Simulation summary

When a titanium–carbon defect pair (Ti_Si–C_Si) in 4H-silicon carbide (4H polytype, charge -1, spin 1/2, on the quasi-cubic site of Si and the quasi-cubic site of Si, about C1 symmetry, nucleus: Si with 4 C at 1.84 to 1.91 Å, 3.01 Å from the atom with the most spin) is calculated with HSE (remark: rough, as it's sensitive to the k-mesh; the isotropic part lacks core polarization), the isotropic ²⁹Si hyperfine coupling a is -12.1 MHz and the axial ²⁹Si hyperfine coupling b (A∥ = a + 2b) is 0.24 MHz.